{"compound": "Al2B4AsP3Sb2", "space_group": "Cm", "method": "hybrid DFT (HSE06)", "⟨d_NN⟩ for P [Å]": 2.011, "⟨d_NN⟩ for As [Å]": 2.206}
{"compound": "AlB2AsPSb", "space_group": "Cm", "method": "hybrid DFT (HSE06)", "⟨d_NN⟩ for P [Å]": 2.040, "⟨d_NN⟩ for As [Å]": 2.147}
{"compound": "GaAlB2AsP3", "space_group": "Pm", "method": "hybrid DFT (HSE06)", "⟨d_NN⟩ for P [Å]": 2.005, "⟨d_NN⟩ for As [Å]": 2.179}
{"compound": "K3BAsP", "space_group": "Cc", "method": "DFT (r2SCAN)", "⟨d_NN⟩ for P [Å]": 1.762, "⟨d_NN⟩ for As [Å]": 1.876}
{"compound": "In2GaBSb3P", "space_group": "Pmm2", "method": "DFT (r2SCAN)", "⟨d_NN⟩ for P [Å]": 2.441}